tetragonal Al4Ru5Nb (space group P4/mmm) / vdW-DF3-opt2 / D(E) averaged from about 0.2 eV below to about 0.2 eV above EF 0.626 states/eV per atom
trigonal Sr3Se2Te (space group P-3m1) / GLLB-SC / harmonic mean of the directional hole effective masses 0.574 m_0
BeCu2SnSeS3 (space group P1), at 20 GPa / PET-MAD-S 1.6 (machine-learned potential) / lowest zone-center optical phonon frequency (negative if imaginary) 37.86 cm⁻¹
BiInO2S (space group P4mm) / SevenNet-l3i5 (machine-learned potential) / isotropic shear modulus μ (Hill approximation) 22.70 GPa / polycrystalline Young's modulus (Hill) 62.24 GPa / single-crystal elastic constant C11 135.2 GPa / single-crystal elastic constant C12 82.17 GPa / single-crystal elastic constant C13 45.54 GPa / single-crystal elastic constant C33 116.6 GPa
TaPdGe (space group P-62m) / PBEsol+DMFT / largest lasting magnetic moment of any d shell in the paramagnetic regime 0.021 μ_B / instantaneous d-shell moment (maximum over sites) 0.795 μ_B / effective mass enhancement 1.008
CrAl4 (space group Im-3m) / HISS (remark: doubtful: the gap is so narrow that the bands may be inverted) / harmonic mean of the directional hole effective masses 0.346 m_0
rhombohedral Zn6Ru2CdCa3 (space group R3m) / r2SCAN / formation enthalpy -0.24 eV atom⁻¹
rhombohedral NiIr4Si2 (space group R-3m), +4.5% biaxial strain in the (0001) plane, other dimensions held / vdW-DF2 / calculated band-gap energy 0.00 eV
SrCu2O2 (space group I41/amd), +2% uniaxial strain along [001] / PET-OMat-S (machine-learned potential) / Tr(κL)/3 at 300 K 2.239 W/m·K / κL perpendicular to c at 300 K 2.216 W/m·K / κL along the c axis at 300 K 2.286 W/m·K / κl,avg (300 K, no isotope scattering) 2.246 W/m·K
trigonal WRe2V3P6 (space group P-31m) / PBEsol / cell volume per atom 13.3 Å³ per atom
trigonal Hg4CdMgTe6 (space group P3m1), +1.5% biaxial strain in the (0001) plane / r2SCAN / cell volume per atom 35.8 Å³ per atom
Rb3BiF6 (space group R3) / PBEsol / formation enthalpy -2.64 eV atom⁻¹